DFT results

We ran transition-state theory on rev-vdW-DF2//r²SCAN+rVV10 on the reaction [C4H9S]* + HfCl4 → Cl* + [C4H9S]HfCl3 at a full inhibitor layer of butanethiol (bound by BuSH + NH2* → C4H9S* + NH3; 3.8 per nm²), less one molecule per cell, on aminated monoclinic HfO2(001), with 3.8 bridging NH2 and 3.8 bridging OH per nm² (1.06 nm² cell, gas at 10 Pa) (remark: not checked against measurements; in the adsorbed product the ligand only bridges to the surface; no saddle was found; the product can fall back, so it assumes a further step that takes 1 s; the products lie above the transition state; the slab has a lower form; with estimated vibrations) and found that its log10 of the net rate per site in s⁻¹, ignoring competing reactions (150 °C) is -7.6, its log10 of the net rate per site in s⁻¹, ignoring competing reactions (250 °C) is -2.3 and its log10 of the net rate per site in s⁻¹, ignoring competing reactions (350 °C) is 1.1.
When the reaction HfCp(NMe2)3 → Hf(C5H5)(NMe2)2* + NMe2* (HfCp(NMe2)3 = (cyclopentadienyl)tris(dimethylamido)hafnium) at a full inhibitor layer of butanethiol (bound by BuSH → C4H9S* + ½ H2; 6.1 per nm²), less one molecule per cell, on bare W(110) (1.48 nm² cell, gas at 10 Pa) is calculated with transition-state theory on r²SCAN+rVV10 (remark: not checked against measurements; from a constrained structure, not a true saddle; the final products' energy is unknown; the reference layer relaxed to a lower form; with estimated vibrations), the log10 of the net rate per site in s⁻¹, ignoring competing reactions (150 °C) is -70.6, the log10 of the net rate per site in s⁻¹, ignoring competing reactions (250 °C) is -58.5 and the log10 of the net rate per site in s⁻¹, ignoring competing reactions (350 °C) is -50.2.
We ran transition-state theory on rev-vdW-DF2//r²SCAN+rVV10 on the reaction N-H* + RuCp2 → N-Ru(C5H5)* + CpH (RuCp2 = bis(cyclopentadienyl)ruthenium) on NH2-terminated α-cristobalite SiO2(101) (4.9 NH2/nm²) (1.63 nm² surface unit cell, gas-phase pressure of 10 Pa) (remark: this method missed its lab check on sticking probabilities; a higher saddle may lie on the way; the slab has a lower form; the surface is metastable, as it has a lower form) and found that its log10 of the net rate per site in s⁻¹, ignoring competing reactions (150 °C) is -21.2, its log10 of the net rate per site in s⁻¹, ignoring competing reactions (250 °C) is -16.7, its log10 of the net rate per site in s⁻¹, ignoring competing reactions (350 °C) is -13.9 and its log10 of the net rate per site in s⁻¹, ignoring competing reactions (450 °C) is -12.0.
When the reaction [C11H19O2]* + Mo(CO)6 → [C11H19O2]Mo(CO)5* + CO at a full inhibitor layer of 2,2,6,6-tetramethyl-3,5-heptanedione (enol) (bound by Hthd → C11H19O2* + ½ H2; 1.7 per nm²), less one molecule per cell, on bare TiN(100) (1.78 nm² cell, gas at 10 Pa) is calculated with transition-state theory on rev-vdW-DF2//r²SCAN+rVV10 (remark: not checked against measurements; a lower path may exist; from a constrained structure, not a true saddle; its electronic state is in doubt; the final products' energy is unknown; with estimated vibrations), the log10 of the net rate per site in s⁻¹, ignoring competing reactions (150 °C) is -34.9, the log10 of the net rate per site in s⁻¹, ignoring competing reactions (250 °C) is -28.6 and the log10 of the net rate per site in s⁻¹, ignoring competing reactions (350 °C) is -24.3.
We ran transition-state theory on r²SCAN+rVV10 on the reaction Ru(tmm)(CO)3 → Ru(tmm)(CO)2* + CO* (Ru(tmm)(CO)3 = tricarbonyl(trimethylenemethane)ruthenium) at a full inhibitor layer of butyltrihydroxysilane (bound by Si(nBu)(OH)3 → SiC4H11O3* + ½ H2; 5.1 per nm²), less one molecule per cell, on clean Ru(0001) (1.57 nm² surface unit cell, gas-phase pressure of 10 Pa) (remark: not checked against measurements; from a constrained structure, not a true saddle; the product can fall back, so it assumes a further step that takes 1 s; the reference layer relaxed to a lower form; the top may be a constrained point on the way into the layer; with estimated vibrations) and found that its log10 of the net rate per site in s⁻¹, ignoring competing reactions (150 °C) is -12.5, its log10 of the net rate per site in s⁻¹, ignoring competing reactions (250 °C) is -12.8 and its log10 of the net rate per site in s⁻¹, ignoring competing reactions (350 °C) is -13.0.
When the reaction Ru(tmm)(CO)3 → Ru(tmm)(CO)2* + CO* (Ru(tmm)(CO)3 = tricarbonyl(trimethylenemethane)ruthenium) at a full inhibitor layer of methanesulfonic acid (bound by MeSO3H → CH3SO3* + ½ H2; 5.4 per nm²), less one molecule per cell, on bare Cu(111) (1.48 nm² cell, gas at 10 Pa) is calculated with transition-state theory on optB88-vdW//r²SCAN+rVV10 (remark: not checked against measurements; from a constrained structure, not a true saddle; the inhibitors move aside, over an unknown barrier; the product can fall back, so it assumes a further step that takes 1 s; the reference layer relaxed to a lower form; with estimated vibrations), the log10 of the net rate per site in s⁻¹, ignoring competing reactions (150 °C) is -19.5.